We ran TPSS on Ti$_2$InN MAX phase (biaxially strained by +1.5% in the (0001) plane) and found that its mean density of states in a window of roughly ±0.2 eV centred on E$_F$ is 0.628 states/eV per atom.
We ran r2SCAN on Y$_6$As$_5$S in C2/m ((001) biaxial strain, ε$_∥$ = +3%, ε$_⊥$ = 0) and found that its mean density of states in a window of roughly ±0.4 eV centred on E$_F$ is 0.176 states/eV per atom, its elastic strain energy is 25.06 meV atom⁻¹ and its avg. in-plane stress (+ = tension) is 5.282 GPa.
We ran r2SCAN+rVV10 on Pt10InPb in Pmmm and found that its volume is 16.0 A^3/atom.
When MgCuSTe in P4/mmm (under an applied pressure of 3 GPa) is calculated with MS-B86bl, the calculated bandgap is 0.00 eV.
We ran PET-OMat-S (machine-learned potential) on Hg$_3$Sn$_2$S$_2$Te$_3$ in R3m and found that its lowest optical-branch frequency at the BZ center (negative for an imaginary mode) is -63.26 cm⁻¹.
We ran PBEsol on Sr$_2$PdH$_4$ in I4/mmm and found that its lowest optical-branch frequency at the BZ center (negative for an imaginary mode) is 93.83 cm⁻¹.
We ran r2SCAN on Ni$_4$Cu$_3$Zn in I4/mmm (biaxially strained by -2.4% in the (100) plane) and found that its calculated bandgap is 0.00 eV.
We ran LAK on CdHgZn$_4$Te$_6$ in P3m1 (remark: doubtful: it includes the strain energy of another functional's geometry) and found that its formation energy from the elements is -0.47 eV atom⁻¹.
When Ce2O2Cl5 in Cmmm (-0.75% biaxial strain in the (010) plane) is calculated with r2SCAN, the elastic strain energy is 1.135 meV atom⁻¹ and the avg. in-plane stress (+ = tension) is -1.074 GPa.
We ran MACE-MPA-0 (machine-learned potential) on V2Mn3Au in P63/mmc and found that its volume is 13.3 A^3/atom.
When Sc$_2$ZnCoGa$_4$ in Amm2 is calculated with MACE-MPA-0 (machine-learned potential), the lowest optical-branch frequency at the BZ center (negative for an imaginary mode) is 92.15 cm⁻¹.
When LaSn in Pm-3m is calculated with r2SCAN, the mean density of states in a window of roughly ±0.2 eV centred on E$_F$ is 1.289 states/eV per atom and the average v$_F$ is 4.030 10⁵ m/s.
When BaSrGeAs2 in P21 (+1.5% biaxial strain in the (001) plane, other dimensions held) is calculated with MACE-MPA-0 (machine-learned potential), the elastic strain energy is 3.571 meV atom⁻¹ and the avg. in-plane stress (+ = tension) is 1.216 GPa.
We ran MACE-MPA-0 (machine-learned potential) on Pd$_2$GaS$_3$ in Cm and found that its formation energy from the elements is -0.40 eV atom⁻¹.
When VBr3 in C2/m (spins alternating (100) planes) is calculated with HSE06+D3(BJ), the largest atomic spin magnetic moment is 1.890 Bohr magnetons and the energy relative to the ferromagnetically initialized configuration is -7.98 meV per V atom.
When BaMg$_2$Au$_2$ in I4/mmm is calculated with WC (remark: doubtful: it includes the strain energy of another functional's geometry), the formation energy from the elements is -0.63 eV atom⁻¹.